Calculated properties

* diamond (carbon), pair made of O at a substitutional site and a monovacancy (O_{C}–V_{C}), charge +1, spin 1/2, about Cs symmetry, nucleus: C with 4 C at 1.54 to 1.56 Å, 2.43 Å from the atom with the most spin, mean of 2 alike: HSE (remark: may be spin-contaminated) smallest-magnitude principal value of the ¹³C hyperfine tensor 23.9 MHz, A(¹³C) principal value (second largest in magnitude) 24.1 MHz, ¹³C hyperfine principal value Azz (largest in magnitude) 37.6 MHz, core polarisation term of the ¹³C isotropic HFCC -4.25 MHz
* 4H-carborundum, pair made of B on the Si site and a C-on-Si antisite defect (B_{Si}–C_{Si}), 4H polytype, charge 0, spin 1/2, on the quasi-cubic site of Si and the quasi-cubic site of Si, about C1 symmetry, nucleus: C with 4 Si at 1.88 to 1.90 Å, 2.94 Å from the atom with the most spin: HSE smallest-magnitude principal value of the ¹³C hyperfine tensor 9.33 MHz, A(¹³C) principal value (second largest in magnitude) 9.52 MHz, ¹³C hyperfine principal value Azz (largest in magnitude) 24.2 MHz, core polarisation term of the ¹³C isotropic HFCC -5.09 MHz